Computed values

* Sr4SeS3 in P4/mmm: r2SCAN+rVV10 basal-plane hole effective mass 0.64 m₀, c-axis hole effective mass 2.5 m₀
* YTa2Fe9 in R-3m: DFT (r2SCAN) local magnetic moment on Y -0.28 μB, local magnetic moment on Ta -0.69 μB